Calculated properties

r2SCAN gives Si at the grain boundary of a Σ7 (321)[-111] symmetric tilt bicrystal of fcc Cu (substituted for Cu, areal solute concentration 1.05 atoms/nm²) a nearest-neighbor Si-Cu distance (shortest) of 2.28 angstrom, a silicon solute charge by Bader partitioning of 0.20 e and a segregation-induced normal expansion of the grain boundary, relative to the undecorated boundary of -0.01 angstrom.